Crystal	Symmetry	Case	Method	Remark	Result
orthorhombic VKHFBr$_{2}$	Pmmm	-	SevenNet-0 (machine-learned potential)	-	bulk modulus B$_{0}$ 34 GPa
VTi3S4Te4	P3m1	on the lattice of VSn3S4Te4	r2SCAN+rVV10	-	magnetic moment per atom 0.10 μB per atom
tetragonal AlCu$_{7}$	I4/mmm	-	HSE06	-	average volume per atom 12.2 Å³/atom
rhombohedral TaHfVS$_{6}$	R3	-	GAM	-	magnetic moment per atom 0.22 μB per atom
MAX-phase AlTi$_{2}$N	-	+0.8% [0001] uniaxial strain	PBEsol	-	near-Fermi-level density of states (DOS, window half-width ≈ 0.2 eV) 0.465 states/eV per atom; strain energy per atom 0.669 meV atom⁻¹; uniaxial stress (tension positive) 2.021 GPa
monoclinic Ge$_{7}$C	Pm	-	SevenNet-0 (machine-learned potential)	doubtful: it relaxed to a cell whose proportions differ from the given one's by over 8%	Voigt–Reuss–Hill shear modulus 19.61 GPa; polycrystalline Young's modulus (Hill) 52.78 GPa; ν$_{VRH}$ 0.346; Vickers hardness H$_{V}$ from an empirical formula 2.960 GPa; speed of sound (longitudinal, polycrystalline) 3.907 km s⁻¹; speed of sound (shear waves, polycrystal) 1.895 km s⁻¹
thortveitite-type Cu$_{2}$As$_{2}$O$_{7}$	-	-0.8% [001] uniaxial strain	r²SCAN	-	magnetic moment per atom 0.18 μB per atom
CaIrGa6	P4/mmm	-	PBEsol	-	calculated band-gap energy 0.00 eV
trigonal Cu$_{2}$Co	P$\bar{3}$m1	-	PBEsol	-	formation enthalpy 0.10 eV atom⁻¹
monoclinic Pd$_{4}$FeMn$_{3}$	P2/m	-	PET-OMat-S (machine-learned potential)	-	bulk modulus B$_{0}$ 116 GPa
monoclinic Cd$_{2}$Cu$_{2}$Ba$_{2}$O$_{5}$	C2/m	-	r²SCAN	-	speed of sound (shear waves, polycrystal) 1.871 km s⁻¹; Debye temperature (elastic) 252.8 K
WS3	Pm-3m	+1% uniaxial strain along [111]	PBEsol	doubtful: the k-mesh, or the interpolation on it, may be too coarse	strain energy per atom 0.521 meV atom⁻¹; uniaxial stress (tension positive) 0.689 GPa